Crystal, Symmetry, System, Method, Result
Sn2As2Te5, P-3m1, "+2% biaxial strain in the (0001) plane, other dimensions held", r2SCAN+rVV10, mean nearest-neighbour distance 3.005 Å; shortest Te nearest-neighbour distance 2.874 Å; maximum distance from Te to its first-shell neighbors 3.159 Å
YZnNiSn2, No. 119, using the YZnNiGe2 cell parameters, r2SCAN, "mean nearest-neighbour distance 2.547 Å; ⟨dNN⟩ (Sn site, 5-fold coordination) 2.434 Å"
MgCu2In2S5, No. 8, "under biaxial strain of +4.5% in the (010) plane, other dimensions fixed", r2SCAN, mean nearest-neighbour distance 2.433 Å; shortest In nearest-neighbour distance 2.507 Å; maximum distance from In to its first-shell neighbors 2.594 Å
InCuHgSiS4, No. 82, using the AgCuHgSiS4 cell parameters, r2SCAN, "mean nearest-neighbour distance 2.251 Å; ⟨dNN⟩ (In site, 4-fold coordination) 2.724 Å"
Be2Cd2STe3, No. 25, using the Be2Hg2STe3 cell parameters, r2SCAN, "mean nearest-neighbour distance 2.520 Å; ⟨dNN⟩ (Cd site, 4-fold coordination) 2.734 Å"
BiSb3P4Se4, No. 1, using the BiSb3P4S4 cell parameters, r2SCAN+D3(BJ), mean nearest-neighbour distance 2.346 Å; mean first-shell distance ⟨R⟩ for the Se site 2.263 Å
LuSi, No. 63, using the HfSi cell parameters, r2SCAN, "mean nearest-neighbour distance 2.550 Å; ⟨dNN⟩ (Lu site, 7-fold coordination) 2.750 Å"
cubic Mg2Si, -, +1.5% [001]/[110] shear strain, r2SCAN, mean nearest-neighbour distance 2.724 Å; shortest Si nearest-neighbour distance 2.724 Å; maximum distance from Si to its first-shell neighbors 2.757 Å
LaCu4In, No. 216, "under biaxial strain of +2% in the (001) plane, other dimensions fixed", r2SCAN, mean nearest-neighbour distance 2.745 Å; shortest La nearest-neighbour distance 3.083 Å; maximum distance from La to its first-shell neighbors 3.231 Å
CaNiSiGe2, No. 107, using the CaPtSiGe2 cell parameters, r2SCAN, "mean nearest-neighbour distance 2.530 Å; ⟨dNN⟩ (Ni site, 5-fold coordination) 2.407 Å"
In3Ga3SSe5, No. 8, "under biaxial strain of +1.5% in the (001) plane, other dimensions fixed", r2SCAN+D3(BJ), mean nearest-neighbour distance 2.496 Å; shortest S nearest-neighbour distance 2.361 Å; maximum distance from S to its first-shell neighbors 2.404 Å
InAl2Bi3, No. 44, using the InAl2Sb3 cell parameters, r2SCAN, "mean nearest-neighbour distance 2.697 Å; ⟨dNN⟩ (Bi site, 4-fold coordination) 2.729 Å"
Pd3Ir3GeSi2, No. 174, using the Pd3Ni3GeSi2 cell parameters, r2SCAN, "mean nearest-neighbour distance 2.366 Å; ⟨dNN⟩ (Ir site, 4-fold coordination) 2.341 Å"
CuAl, No. 59, using the AgAl cell parameters, PBEsol, "mean nearest-neighbour distance 2.662 Å; ⟨dNN⟩ (Cu site, 12-fold coordination) 2.833 Å"
Hf4Si3GeS4, No. 121, using the Nb4Si3GeS4 cell parameters, r2SCAN+rVV10, "mean nearest-neighbour distance 2.546 Å; ⟨dNN⟩ (Hf site, 9-fold coordination) 2.672 Å"
In2GaBP4, No. 25, using the In2GaBAs4 cell parameters, r2SCAN, mean nearest-neighbour distance 2.313 Å; mean first-shell distance ⟨R⟩ for the P site 2.342 Å
AlPd2, I4/mmm, on the lattice of AlAu2, r2SCAN, "mean nearest-neighbour distance 2.733 Å; ⟨dNN⟩ (Pd site, 14-fold coordination) 2.973 Å"
CdB2O4, No. 66, "[100] axis strained by +1.6%, remaining dimensions unchanged", r2SCAN, mean nearest-neighbour distance 1.614 Å; shortest B nearest-neighbour distance 1.472 Å; maximum distance from B to its first-shell neighbors 1.508 Å
Y2PdSn3, No. 8, using the Ca2PdSn3 cell parameters, r2SCAN, mean nearest-neighbour distance 2.864 Å; mean first-shell distance ⟨R⟩ for the Y site 3.487 Å
NaLuSb2O6, No. 146, using the NaLuBi2O6 cell parameters, r2SCAN, "mean nearest-neighbour distance 2.069 Å; ⟨dNN⟩ (Sb site, 6-fold coordination) 2.242 Å"
Ta2Pb, No. 139, "under biaxial strain of -3.6% in the (110) plane, other dimensions fixed", r2SCAN, mean nearest-neighbour distance 2.825 Å; shortest Pb nearest-neighbour distance 2.892 Å; maximum distance from Pb to its first-shell neighbors 2.969 Å
W5Au, No. 65, using the Ta5Au cell parameters, r2SCAN, mean nearest-neighbour distance 2.804 Å; mean first-shell distance ⟨R⟩ for the W site 3.008 Å
MoSi2-type Ti2Pd, -, "[100] axis strained by -2.25%, remaining dimensions unchanged", r2SCAN, mean nearest-neighbour distance 2.714 Å; shortest Pd nearest-neighbour distance 2.714 Å; maximum distance from Pd to its first-shell neighbors 2.714 Å
TiHf2NbC4, Pmm2, on the lattice of TiTa2NbC4, r2SCAN, "mean nearest-neighbour distance 2.192 Å; ⟨dNN⟩ (Hf site, 6-fold coordination) 2.241 Å"